DFT (PBE) predicts that vanadium at the Cd position in rhombohedral ordered Mg0.5Cd0.5Te [R3m, #160] (1 of 7 replaced) (remark: doubtful) has a total magnetic moment per cell of 3.001 μB and a maximum site-projected spin moment of 2.497 μB. DFT (PBEsol) gives N(C) (site 3 of 5) in rhombohedral Ti2Si3C5 [R3m, #160] (x_N = 6.67%) (remark: doubtful: the moment doesn't fit the electron count, so bands are partly filled on this k-mesh) a total magnetic moment per cell of 0.778 μB and a maximum site-projected spin moment of 0.106 μB.